Calculated properties

Crystal; Symmetry; Method; Average volume per atom [Å3/atom]
ordered MoGe0.5Si1.5; Amm2, #38; MS1; 14